Computed values

crystal	symmetry	system	theory	result
Ba<sub>8</sub>Hf<sub>8</sub>O<sub>23</sub>(O<sub>2</sub>)	Pmmm	-	r2SCAN meta-GGA	self-trapping energy for holes 0.57 eV; separation between the STH level and the top of the valence band 1.46 eV
Be<sub>3</sub>TaN<sub>3</sub>	P6<sub>3</sub>/mmc	neutral N vacancy defect (Vac<sub>N</sub>)	r2SCAN meta-GGA	net moment change per monovacancy (ΔM<sub>vac</sub>) 0.00 μ_B